Simulation summary

NaSbSe2 [R-3m, No. 166] / G0W0 with spin-orbit coupling / theoretical band gap 1.2 eV [experiment: NaSbSe2 (Fm-3m): band gap = 1.3 eV (298 K, approximate)]
scandium rhodium oxide ScRhO3 [R3c, No. 161] / hybrid DFT (HSE06) / theoretical band gap 3.0 eV
Zn3Al2As4 [I-42m] / hybrid DFT (HSE06) / theoretical band gap 0.2 eV
Ba3Nb5O14N [P4bm, No. 100] / r2SCANh / theoretical band gap 1.7 eV